Calculated properties

| formula | case | method | remark | result |
|---|---|---|---|---|
| α-cristobalite SiO2(101) with 4.9 single silanols per nm² | reaction O-VCl3* + H2O + H2O → O-VCl2(OH)* + HCl + H2O (co-reactant's ligand exchange; following O-H* + VCl4 → O-VCl3* + HCl; the grafted V is bonded to one O and one OH of the surface), 1.63 nm² cell | rev-vdW-DF2//r2SCAN+rVV10 | r2SCAN+rVV10 missed its lab check on barriers | activation barrier relative to the adsorbed state 0.78 eV; apparent activation energy (TS relative to the separated reactants) -0.69 eV; Ea,rev (from adsorbed products) 0.02 eV; overall reaction barrier, maximum energy rise from any state to a subsequent state, including product desorption 1.50 eV |
| Ge(111), with one H on each top Ge atom | etch step (*Ge)3Ge(OH) + H2O(g) + H2O(g) → (*Ge)2Ge(OH)2 + *GeH + H2O(g) (H2O breaking the Ge-Ge back bond, with a second H2O as the proton's relay), 1.25 nm² cell | HSE06-D3(BJ)//r2SCAN+rVV10 with a ωB97M-V cluster correction | r2SCAN+rVV10 missed its lab check on barriers | activation barrier relative to the adsorbed reactants 2.96 eV; E(TS) − E(separated reactants) 2.13 eV; Ea,rev (from adsorbed products) 1.67 eV |